DFT results

crystal, space group, case, functional, result
A15 V3Ir, #223, -, HSE06, density of states within about 0.4 eV of the Fermi energy 0.408 states/eV per atom
LaYBi, #129, "(100)-oriented surface, 4.6 Å thick film", HISS, density of states within about 0.2 eV of the Fermi energy 0.985 states/eV per atom